Al3Sc6In2GaN12 (P-1) by PET-OMat-S (machine-learned potential) → bulk modulus 201 GPa
ordered Sn0.5Ge1.5C (P3m1) by v2-sregTM → density of states within about 0.4 eV of the Fermi level 0.153 states/eV per atom
Mn5Si3-type Ti5Si3 by MS-B86bl → density of states within about 0.4 eV of the Fermi level 0.650 states/eV per atom
C1 Nb2(10-10) surface (P-3m1), 13.5 Å film by PET-OMat-S (machine-learned potential) → surface energy 2.76 J/m2
Ca1 I6 Sr2, neutral Vac(Sr) center in a sheet, 45-atom cell by HISS → ionization energy 7.12 eV
ordered Rb0.5K0.5HI2 (I422) by MACE-MPA-0 (machine-learned potential) → volume 38.0 Å³/atom
Ba2 Co1 O7 Si2 (C2/c), neutral H(i) center, 24-atom cell by r2SCAN+rVV10 → calculated widest gap near the Fermi level 0.657 eV, calculated gap between filled and empty levels 0.657 eV
Ca1 Cd1 H1 P1 (P63mc), neutral Vac(Cd) center, 32-atom cell by HSE06 hybrid DFT (remark: doubtful: the moment doesn't fit the electron count, so bands are partly filled on this k-mesh) → calculated widest gap near the Fermi level 1.470 eV, calculated gap between filled and empty levels 0.000 eV, net spin moment of the cell 0.750 μB, largest spin moment on one atom 0.271 μB
Al2 Pd1 (Fm-3m), Pb(Al) center, 1 in 32 by HSE06 hybrid DFT (remark: doubtful) → substitution energy 1.16 eV
SrCuIn3 (I4mm), (100) surface, 9.0 Å film by r2SCAN+SOC → calculated band gap 0.00 eV
CsCaN3O6 (R3), neutral Cs interstitial, 44-atom cell by r2SCANh → calculated widest gap near the Fermi level 3.243 eV, calculated gap between filled and empty levels 0.000 eV, net spin moment of the cell 1 μB, largest spin moment on one atom 0.085 μB
Cu2 Nb3 (I4/mmm), vanadium on the Nb site (next to 2 Cu and 12 Nb), 1 in 15 by AM05 → density of states within about 0.4 eV of the Fermi level 0.641 states/eV per atom
Cr3 Ta4 (Cmmm), vanadium on the Ta site (15-fold site), 1 in 16 by r2SCAN meta-GGA → substitution energy 0.60 eV
Ag1 Al1 S1 Se1 (I212121) by HSE06 hybrid DFT → calculated widest gap near the Fermi level 2.688 eV, calculated gap between filled and empty levels 2.688 eV
Al1 Cu4 Zn4 (I4/mmm), Au(Zn) center, 1 in 12 by SevenNet-l3i5 (machine-learned potential) → substitution energy -0.27 eV
ordered Mg0.4Cd0.2Zn0.4Se (I-4m2) by PET-OMat-S (machine-learned potential) (remark: without LO-TO splitting) → highest zone-center phonon frequency 321 cm-1
Cs4Na4Tl4BiSb3 (R3m) by PET-MAD-S 1.6 (machine-learned potential) → volume 39.6 Å³/atom
Cd3 Se7 Zn4 (R3), neutral Vac(Zn) center (site 2 of 2), 42-atom cell by HSE06 hybrid DFT → calculated widest gap near the Fermi level 1.895 eV, calculated gap between filled and empty levels 0.000 eV
Rb2RhCo2S4 (Fmmm) by AM05+U → largest spin moment on one atom 1.291 μB
SrNbO3 (I4/mcm), neutral Sr vacancy, 40-atom cell, from the pure elements by SevenNet-l3i5 (machine-learned potential) → formation energy 2.09 eV
TiNb2CN2 (I4/mmm) by HISS → density of states within about 0.2 eV of the Fermi level 0.257 states/eV per atom
Mg2SnSiAs4 (I-4), (100) surface, 15.0 Å film by MS2 (remark: doubtful: it includes the strain energy of another functional's geometry) → surface energy 0.85 J/m2
In1 N2 Y1 (Pmmm) by DFT (PBEsol) → mean electron effective mass 0.16 m_e
Al3 Pd4 Ti1 (R-3m) by MS1 → density of states within about 0.4 eV of the Fermi level 0.459 states/eV per atom
Y3CTe (Cmcm), (110) surface, 14.6 Å film by SOGGA → calculated band gap 0.00 eV
Ni3V2O8 (Cmce), Ru substituting for V, 1 in 4 by r2SCAN+rVV10 → net spin moment of the cell 11 μB, largest spin moment on one atom 1.617 μB
Au3 Sb2 Sn2(110) surface (C2/m), 12.1 Å film by vdW-DF3-opt1 → density of states within about 0.2 eV of the Fermi level 0.466 states/eV per atom
β-KSiH3 (Pnma) by r2SCAN meta-GGA → calculated widest gap near the Fermi level 2.696 eV, calculated gap between filled and empty levels 2.696 eV
TiTe2 (R-3m), sheet, 1 layer by rVV10 → density of states within about 0.2 eV of the Fermi level 0.502 states/eV per atom
Ni1 Rh3 Ru4 (P-6m2) by DFT (PBEsol) → calculated band gap 0.00 eV
Al2 Cu1 Ni1(110) surface (Fm-3m), 8.2 Å film by DFT (PBEsol) → density of states within about 0.2 eV of the Fermi level 0.440 states/eV per atom
Pd8 Sn1(110) surface (I4/mmm), 5.9 Å film by vdW-DF-C09 → density of states within about 0.2 eV of the Fermi level 1.261 states/eV per atom